Calculated properties

ZrNbCGe in P-3m1
functional: hybrid DFT (HSE06)
remark: doubtful: it includes the strain energy of another functional's geometry
formation energy: -0.80 eV/atom

SrNi4P2 in Cmmm
functional: r²SCAN+rVV10
remark: doubtful: it includes the strain energy of another functional's geometry
formation energy: -0.64 eV/atom

ordered Sn0.5Ge0.5Bi2Te4 in Cm, freestanding sheet, 1 monolayer
functional: r²SCAN+D3(BJ)
formation energy: -0.17 eV/atom

ZnSe in Pmmn
functional: PET-OMat-S+D3(BJ) (machine-learned potential)
formation energy: -0.54 eV/atom
experiment: ZnSe (F-43m): formation enthalpy -39.9 kcal/mol

In2AlTe4 in I-42m
functional: DFT (r2SCAN)
remark: doubtful: it relaxed to a cell whose proportions differ from the given one's by over 8%
formation energy: -0.42 eV/atom

TiWMo4Cr2C8 in Fmm2
functional: mBEEF
remark: doubtful: it includes the strain energy of another functional's geometry
formation energy: 0.03 eV/atom

GaPbIO6 in P312
functional: DFT-PBEsol
formation energy: -1.08 eV/atom

MgLa2N2 in I4/mmm
functional: r²SCAN+SOC
remark: doubtful: it includes the strain energy of another functional's geometry
formation energy: -1.16 eV/atom

B2PSb in R3m
functional: vdW-DF-cx
remark: doubtful: it includes the strain energy of another functional's geometry
formation energy: 0.11 eV/atom

InGaO3 in P61
functional: MACE-MPA-0 (machine-learned potential)
formation energy: -1.79 eV/atom

Na3TlI4 in Cmmm
functional: DFT-PBEsol
formation energy: -1.25 eV/atom

TiTaCo2Al4 in P4mm
functional: DFT (LDA)
formation energy: -0.37 eV/atom

TiNi2Si6 in P-3m1
functional: PET-OMat-S (machine-learned potential)
formation energy: -0.34 eV/atom

ordered Sr1.5Ca0.5CuSb in P-4m2
functional: DFT-PBEsol
formation energy: -0.53 eV/atom

Rh5Cu in C2/m
functional: WC
remark: doubtful: it includes the strain energy of another functional's geometry
formation energy: 0.07 eV/atom

MgSbSe2Br in C2/m
functional: DFT (LDA)
remark: doubtful: it includes the strain energy of another functional's geometry
formation energy: -0.90 eV/atom

NbW2Pt2Si6 in Cm
functional: DFT-PBEsol
formation energy: -0.35 eV/atom

MoNi5 in Cmmm
functional: DFT (r2SCAN)
formation energy: 0.01 eV/atom

tin sesquisulfide in P21/m
functional: DFT (LDA)
remark: doubtful: it includes the strain energy of another functional's geometry
formation energy: -0.49 eV/atom
experiment: Sn2S3 (Pnma): formation enthalpy -63 kcal/mol (298 K)

Ba2In in Pnma
functional: vdW-DF-cx
remark: doubtful: it includes the strain energy of another functional's geometry
formation energy: -0.42 eV/atom

MnPdAl2 in P4/mmm
functional: vdW-DF-C09
remark: doubtful: it includes the strain energy of another functional's geometry
formation energy: -0.52 eV/atom

Ge3As2P in C2/m, freestanding sheet, 1 monolayer
functional: r²SCAN+D3(BJ)
formation energy: 0.03 eV/atom

Ru2Co3Ni5Ag6 in P1
functional: PET-OMat-S (machine-learned potential)
formation energy: 0.31 eV/atom

Mo4Pd7Pt in C2
functional: DFT (r2SCAN)
formation energy: -0.13 eV/atom

ordered Mg0.4Hg0.2Zn0.4Se in R3m
functional: hybrid DFT (HSE06)
formation energy: -0.96 eV/atom

KNa2Pb2Cl8 in P-1
functional: PET-MAD-S 1.6 (machine-learned potential)
formation energy: -1.58 eV/atom

MoPt2Se2S3Te in P1
functional: MACE-MPA-0 (machine-learned potential)
remark: doubtful: it includes the strain energy of another functional's geometry
formation energy: -0.31 eV/atom

In2SnBi2 in C2/m
functional: MACE-MPA-0 (machine-learned potential)
remark: doubtful
formation energy: 0.02 eV/atom

Ca2Li8AsP3 in Pm
functional: DFT-PBEsol
formation energy: -0.84 eV/atom

yttrium nickel borocarbide in I4/mmm
functional: DFT-PBEsol
formation energy: -0.56 eV/atom

Ca5PdAg4 in P4/mmm
functional: PET-OMat-S (machine-learned potential)
formation energy: -0.40 eV/atom

Ba6Au3AsP2 in Immm
functional: PET-OMat-S+D3(BJ) (machine-learned potential)
formation energy: -0.90 eV/atom